formula; system; functional; remark; vertical level above valence band of Si (charge -1 to 0) [eV]; relaxation energy after the vertical transition (charge -1 to 0) [eV]; mass-weighted displacement ΔQ between the charge states (0/-1) [amu^½ Å]
V_Si defect near SiO2-covered Si(001) (model 3); 2.0 Å into the Si from interface 2, at a site bonded to 4 Si; HSE06 hybrid DFT; "one site in one model; one charge is only metastable; the defect moves or rebonds away from this site; includes a wider rearrangement of the stack; not converged with the cell's size; this method missed its lab check; includes rebonding"; 0.38; 1.14; 5.5